First-principles data

SnVO4 in I41md by r²SCAN+U -> rms displacement along one axis at 0 K (Sn) 0.030 Å, rms displacement along one axis at 0 K (V) 0.040 Å, rms displacement along one axis at 0 K (O) 0.053 Å
FeIn2PuO8 in Cmmm by r²SCAN+U -> rms displacement along one axis at 0 K (Fe) 0.045 Å, rms displacement along one axis at 0 K (In) 0.033 Å, rms displacement along one axis at 0 K (Pu) 0.024 Å, rms displacement along one axis at 0 K (O) 0.058 Å